DFT results

CH3CH2CH2(a) → CH3CH2CH(a) + H(a) on the Ru(10-15) facet | optB88-vdW//rev-vdW-DF2 (remark: the same calculation in rev-vdW-DF2 missed its lab check) | activation barrier from the adsorbed reactant 0.47 eV